Computed values

Be2MgCdSe4 in I-4; HISS; calculated energy gap: 3.8 eV